First-principles data

Q: What does GGA-PBE give for N2NbTi (R-3m)?
A: The atomic volume is 10 A^3/atom.

Q: What does GGA-PBE give for CuRu (R-3m)?
A: The atomic volume is 13 A^3/atom.

Task: estimate the GGA-PBEsol result for CoMo (Pm-3m).
Answer: atomic volume 13 A^3/atom

Q: What does GFN1-xTB (tight binding) give for ordered InP0.4As0.6 (R3m) (-1.5% (11-20) biaxial strain)?
A: The atomic volume is 27 A^3/atom.